Calculated properties

PBE0 predicts that F at an interstitial site paired with C incorporated on the O sublattice in α-quartz SiO2 (P3_221) (remark: C_O–F_i(+3) can rearrange into a lower defect; C_O–F_i(+3) may not be converged; C_O–F_i can rearrange into a lower defect; the host may rearrange around C_O–F_i(+3)) has a (3+/+) thermodynamic transition level above the valence band edge of 1.53 eV. r²SCAN with HSE06 band edges predicts that interstitial O in θ-Al2O3 (C2/m) (remark: further charges may be stable) has a (0/-) thermodynamic transition level above the valence band edge of 3.19 eV, a (0/-) thermodynamic transition level below the conduction band edge of 3.37 eV, a (-/2-) thermodynamic transition level above the valence band edge of 3.41 eV and a (-/2-) thermodynamic transition level below the conduction band edge of 3.15 eV. r2SCAN meta-GGA gives the (011) surface of Cu3(AsO4)2 (P-1) (ending in Cu over O) a specific surface energy of 0.7 J/m^2. Experimentally, Fe2N (orthorhombic, Pbcn) has a formation enthalpy of -3.8 kJ/mol (298 K). r2SCAN meta-GGA predicts that ε-Fe2N (P-31m) has an E_form of 0.0 eV per atom. r2SCAN meta-GGA gives Sr on Hf's site next to Y on Hf's site in HfO2 (Pca21) (remark: the host may rearrange around Sr_Hf–Y_Hf(+1); the host may rearrange around Sr_Hf(+1)) a pair binding energy (energy cost of separating the pair) for (Sr_Hf–Y_Hf)⁺ formed from Sr_Hf⁺ + Y_Hf⁰ of 0.38 eV. HSE06 hybrid DFT predicts that a vacancy on the F sublattice in Ba2Y(CO3)2F3 (Pbcn) (4c position, (x, y, z) = (0, 0.1, 0.25)) (remark: further charges may be stable) has a (+/0) thermodynamic transition level above the valence band edge of 5.41 eV, a (+/0) thermodynamic transition level below the conduction band edge of 1.95 eV, a (0/-) thermodynamic transition level above the valence band edge of 6.07 eV and a (0/-) thermodynamic transition level below the conduction band edge of 1.30 eV. r2SCAN meta-GGA gives the CaPd2P2 (101) surface (I4/mmm) (top layer half a plane of Ca, then Pd) a workfunction of 2.5 eV. r²SCAN+U gives a random alloy of Co0.5Zn0.5PtF6 (R-3) a mean magnitude of ms(Co) inside atomic spheres of 2.64 Bohr magnetons. r²SCAN with HSE06 band edges predicts that RbHfF5 (Cmce) (remark: only lower bounds) has an n-type pinning energy below the conduction band minimum of 1.34 eV. r2SCAN meta-GGA gives the (110) surface of Th3In5 (Cmcm) (ending in In over In and 2 Th) a mean tensile surface stress (τ11 + τ22)/2 of 0.6 N/m. r2SCAN meta-GGA predicts that the HfGe2O6 (110) surface (C2/c) (top layer GeO2, then O) has a filled surface-state position with respect to the VB maximum of 0.29 eV, an unoccupied surface-state position below the conduction band edge of 0.44 eV and a mean tensile surface stress (τ11 + τ22)/2 of 1.6 N/m. r²SCAN+rVV10 predicts that a random alloy of TiSSe (P-3m1) has an E_form of -1.4 eV per atom. r2SCAN meta-GGA predicts that the Gd3NbO7 (102) surface (P-1) (top layer O, then O and O, from the bulk band edges) has an ionisation energy of 6.4 eV. r2SCAN meta-GGA gives the (110) surface of BaP10 (Cmc21) (ending in P over P and P) an out-of-plane displacement of outer phosphorus atoms (positive away from the slab centre) of -0.09 angstrom. r2SCAN meta-GGA gives a neutral B vacancy in YCo2B2 (I4/mmm) (B-rich) an E_f of 2.6 eV. r²SCAN+rVV10 with HSE06 band edges predicts that Cl on Se's site in BiSiSe3 (R-3) has a (+/-) thermodynamic transition level above the valence band edge of 0.74 eV and a (+/-) thermodynamic transition level below the conduction band edge of 0.56 eV.